First-principles data

RhPtCuZn in F-43m was studied in r²SCAN, where its Fermi-level density of states g(EF) in the presence of SOC equals 0.77 per eV per atom and its E_coh (SOC) equals 4.22 eV atom⁻¹.
Within HSE06, Ba2AlTe4 in P2_1/m is found to have a computed band gap in the presence of spin-orbit coupling of 0.00 eV.
Within r²SCAN+rVV10, CeSe2I2 in C2/m is found to have a zz component of the I electric-field-gradient tensor in its principal axis system of -12.9 ×10²¹ V/m², a η of the EFG at I of 0.76, a modulus of the iodine nuclear quadrupole coupling e²Qq/h of 215 MHz and a position of the highest-frequency peak in the iodine NQR spectrum of 59.1 MHz.
YCoGa5 in P4/mmm was studied in r²SCAN, where its elastic constant C11 equals 193 GPa, its elastic constant C12 equals 39.6 GPa, its elastic constant C13 equals 54.2 GPa, its elastic constant C33 equals 188 GPa, its elastic constant C44 equals 56.8 GPa and its elastic constant C66 equals 54.1 GPa.
Within r²SCAN, LaAg6Zn2 in P4/mmm is found to have a zz component of the La electric-field-gradient tensor in its principal axis system of 2.02 ×10²¹ V/m², a η of the EFG at La of 0.00, a modulus of the lanthanum nuclear quadrupole coupling e²Qq/h of 10.1 MHz, a position of the highest-frequency peak in the lanthanum NQR spectrum of 2.16 MHz, a zz component of the Zn electric-field-gradient tensor in its principal axis system of -1.93 ×10²¹ V/m² and a η of the EFG at Zn of 0.00.
CuAu2Br6 in P2_1/c was studied in r²SCAN+rVV10, where its total magnetic moment per atom equals 0.00 μ_B/atom.
Within r²SCAN, SrLa5Au6 in Cmmm is found to have a volume-specific absorption cross-section σ_abs/V of a small sphere in H₂O (400–700 nm) of 36 μm²/μm³ and a volume-specific absorption cross-section σ_abs/V of a small sphere in H₂O (700–1350 nm) of 7.3 μm²/μm³.
Sr2Pt4InSb3 in P-4m2 was studied in r²SCAN, where its mean Bader basin volume V_Bader of Sr equals 19.1 Å³, its mean Bader basin volume V_Bader of Pt equals 26.1 Å³, its mean Bader basin volume V_Bader of In equals 19.8 Å³ and its mean Bader basin volume V_Bader of Sb equals 23.1 Å³.
Sc8P3S4 in C2/m was studied in r²SCAN, where its minimum scandium–phosphorus bond distance d_min equals 2.57 Å and its minimum scandium–sulfur bond distance d_min equals 2.57 Å.
SrMg2ZnF8 in Cmmm was studied in r²SCAN, where its G equals 33.7 GPa, its E equals 89.8 GPa, its ν equals 0.33, its ρ equals 3.78 g/cm^3, its bulk modulus of elasticity equals 88.6 GPa and its A^U equals 3.2.
BiMgSe2I in C2/m was studied in HSE06, where its computed minimum direct band gap equals 2.37 eV, its computed band gap in the presence of spin-orbit coupling equals 1.78 eV and its computed lowest direct bandgap including spin-orbit interaction equals 1.78 eV.
Within r²SCAN, BaYAuSi3 in Fmmm is found to have an average Bader charge of Ba of 1.18 e, an average Bader charge of Y of 1.75 e, an average Bader charge of Au of -1.63 e and an average Bader charge of Si of -0.43 e.
Within r²SCAN+U, Bi2MnF11 in C2/c is found to have an atomic volume of 14.7 Å3/atom.
Within HSE06, CoNi2Cu in P4/mmm is found to have a computed energy band gap of 0.00 eV.
Within r²SCAN + spin-orbit coupling, LaGaTe2 in R-3m is found to have a valence-band spin-splitting energy of 0.00 meV, a valence-band spin-splitting coefficient α of 0.00 eV Å, a CB spin splitting of 0.00 meV and a SOC-induced spin-splitting parameter α (conduction band) of 0.00 eV Å.
Within r²SCAN, Tm2Ni12P7 in P-6 is found to have a volume-specific absorption cross-section σ_abs/V of a small sphere in H₂O (400–700 nm) of 18 μm²/μm³ and a volume-specific absorption cross-section σ_abs/V of a small sphere in H₂O (700–1350 nm) of 6.3 μm²/μm³.